Computed values

At the r2SCAN level, NaAlAsH (P63mc) shows a conduction-band effective mass of 0.34 m0.
At the OFR2 level, Sr2ZrPdO6 (Fm-3m) (remark: doubtful) shows a conduction-band effective mass of 0.38 m0.
According to SOGGA11, C6H18Cr2N12 (R-3) (+1.6% uniaxial strain along [1-100]) (remark: doubtful) has a conduction-band effective mass of 8.00 m0.
According to LDA, monoclinic SnHfO₄ (Cc, #9) has a conduction-band effective mass of 0.96 m0.